Calculations on the reaction [C8H18O3P]* + Ru(tmm)(CO)3 → [C8H18O3P]Ru(tmm)(CO)2* + CO (Ru(tmm)(CO)3 = tricarbonyl(trimethylenemethane)ruthenium) at a full inhibitor layer of octylphosphonic acid (bound by OctPO3H2 + OH* → PC8H18O3* + H2O; 0.7 per nm²) on methylated amorphous SiO2 (a model of SiOCH), with 2.8 Si-CH3 and 1.4 OH per nm² (1.45 nm² cell, gas at 10 Pa) with transition-state theory on HSE06-D3(BJ)//r2SCAN+rVV10 (remark: not checked against measurements; an unconfirmed saddle; one patch of a glass that a learned potential made; the slab may have a lower form; with estimated vibrations) yield an Arrhenius activation energy referenced to the adsorbed state at 250 °C of 2.02 eV, a decadic logarithm of the rate coefficient in s⁻¹ for reaction out of the adsorbed state at 250 °C of -6.3, a decadic logarithm of the reverse reaction rate constant, k in s⁻¹, at 250 °C of 8.5 and a log10 of the reactive sticking probability at 250 °C of -18.1.
Calculations on the reaction Ru(dmbd)(CO)3 → Ru(dmbd)(CO)2* + CO* (Ru(dmbd)(CO)3 = tricarbonyl(2,3-dimethylbutadiene)ruthenium) at a full inhibitor layer of pyridine (bound by pyridine → pyridine*; 2.5 per nm²), less one molecule per cell, on bare Ru(0001) (1.57 nm² cell, gas at 10 Pa) with transition-state theory on optB88-vdW//r2SCAN+rVV10 (remark: not checked against measurements; an unconfirmed saddle; with estimated vibrations) yield an Arrhenius activation energy referenced to the adsorbed state at 250 °C of 0.07 eV, a decadic logarithm of the rate coefficient in s⁻¹ for reaction out of the adsorbed state at 250 °C of 12.4, a decadic logarithm of the reverse reaction rate constant, k in s⁻¹, at 250 °C of 7.5 and a log10 of the reactive sticking probability at 250 °C of 0.0.
With transition-state theory on rev-vdW-DF2//r2SCAN+rVV10, we obtain for the reaction O-H* + MoCl5 → O-MoCl4* + HCl at a full inhibitor layer of (dimethylamino)trimethylsilane (bound by SiMe3(NMe2) + H* → SiC3H9* + C2H7N; 2.5 per nm²), less one molecule per cell, on amorphous Si2N2O with 1.7 NH2, 3.4 OH and 3.4 NH per nm² (1.18 nm² cell, gas at 10 Pa) (remark: not checked against measurements; an unconfirmed saddle; its edge-sharing tetrahedra may be unusually reactive; one patch of a glass that a learned potential made; the slab has a lower form; with estimated vibrations) an Arrhenius activation energy referenced to the adsorbed state at 400 °C of 0.56 eV, a decadic logarithm of the rate coefficient in s⁻¹ for reaction out of the adsorbed state at 400 °C of 5.2, a decadic logarithm of the reverse reaction rate constant, k in s⁻¹, at 400 °C of -1.5 and a log10 of the reactive sticking probability at 400 °C of -7.9.
With transition-state theory on rev-vdW-DF2//r2SCAN+rVV10, we obtain for the reaction O-H* + MoCl5 → O-MoCl4* + HCl at a full inhibitor layer of aniline (bound by aniline + OH* → C6H6N* + H2O; 4.2 per nm²), less one molecule per cell, on amorphous HfO2 surface with an OH density of 6.7 nm⁻² (1.19 nm² cell, gas at 10 Pa) (remark: not checked against measurements; one patch of a glass that a learned potential made; with estimated vibrations) an Arrhenius activation energy referenced to the adsorbed state at 400 °C of 0.77 eV, a decadic logarithm of the rate coefficient in s⁻¹ for reaction out of the adsorbed state at 400 °C of 7.8 and a log10 of the reactive sticking probability at 400 °C of -3.1.